Computed values

formula, symmetry, system, method, remark, result, expt.
Mn2CaNAs, "Cmcm, #63", -, B3LYP, -, calculated largest E_g near the Fermi energy 1.867 eV; calculated highest occupied to lowest unoccupied eigenvalue gap 1.867 eV; highest spin moment of any atom 3.504 μB, -
Al4In2N5As, "P3m1, #156", -, revM06, doubtful, calculated largest E_g near the Fermi energy 0.456 eV; calculated highest occupied to lowest unoccupied eigenvalue gap 0.456 eV, -
ZnS, P3m1, "As substituting for S (site 7 of 8), 1 in 24", GGA-PBEsol, -, calculated largest E_g near the Fermi energy 1.647 eV; calculated highest occupied to lowest unoccupied eigenvalue gap 0.000 eV, undoped ZnS (phase not stated): band gap 3.6 eV (bulk)
HgLiCsTe2, "I-4m2, #119", "antimony atom occupying a mercury lattice site, 1 in 5", HSE, -, calculated largest E_g near the Fermi energy 0.752 eV; calculated highest occupied to lowest unoccupied eigenvalue gap 0.274 eV; net magnetic moment of the simulation cell (spin only) 1 μB; highest spin moment of any atom 0.294 μB, -
AgLiCl2, "I-42d, #122", "neutral chlorine-site vacancy, 32-atom cell", GGA-PBEsol, doubtful, calculated largest E_g near the Fermi energy 1.045 eV, -
Hg2Cd2Se3Te, "P1, #1", "neutral selenium-site vacancy (site 3 of 3), 32-atom cell", N12-SX, -, calculated largest E_g near the Fermi energy 1.276 eV; calculated highest occupied to lowest unoccupied eigenvalue gap 1.276 eV, -
BiGaO3, R-3, "N substituting for O, 1 in 24", HSE, doubtful: it relaxed to a cell whose proportions differ from the given one's by over 8%, calculated largest E_g near the Fermi energy 2.902 eV; calculated highest occupied to lowest unoccupied eigenvalue gap 2.902 eV; net magnetic moment of the simulation cell (spin only) 1 μB; highest spin moment of any atom 0.729 μB, -
GaIn2PAs2, "Pm, #6", "neutral phosphorus on the arsenic site (site 1 of 4), 24-atom cell", GW (G₀W₀@r²SCAN), -, calculated largest E_g near the Fermi energy 0.685 eV; calculated highest occupied to lowest unoccupied eigenvalue gap 0.685 eV, -